compound  system  theory  remark  core-level Mo 3d5/2 binding energy (from the Fermi level, calibrated to one measured line) [eV]  core-level Mo 3d5/2 binding-energy shift (relative to the substrate's own line) [eV]
O(2×1)/Mo(110) with threefold-hollow adsorption at θ_O = 0.5  surface Mo atom (bonded to 2 O and 10 Mo, and to Zn of the adsorbate; 1.1 Å below the adsorbate-free surface's top heavy atom) beside reacted ZnEt2 (split into C2H5Zn (on Mo) and C2H5 (on Mo)), coverage 0.89 per nm²  RPBE ΔSCF on r2SCAN+rVV10 geometries  its lab check passed, but had no case like this; other products may be lower  228.18  0.29